Calculated properties

When a neutral Si-site vacancy (V_Si) in ScInSi2O7 (C2, No. 5) (33-atom supercell, referenced to the pure elements) is calculated with r2SCAN+rVV10 (remark: doubtful: it includes the strain energy of another functional's geometry), the defect formation enthalpy ΔHf is 15.8 eV.

We ran SevenNet-l3i5 (machine-learned potential) on a B dopant on a Si site (B_Si) in zinc-blende Si0.5Ge0.5 (F-43m, No. 216) (substituted fraction x = 1/16) and found that its substitution energy is 0.9 eV.

When an isolated sheet of ordered Mg0.5Cd0.5I2 (C2/m, No. 12) (1 layer thick) is calculated with PET-OMat-S+D3(BJ) (machine-learned potential), the heat of formation is -1.1 eV/atom.

When barium peroxide (BaO2) (Pnma, No. 62) is calculated with DFT (r2SCAN), the lattice parameter along the a axis is 8.601 Å, the unit-cell edge length b is 5.366 Å and the unit-cell parameter c is 4.331 Å.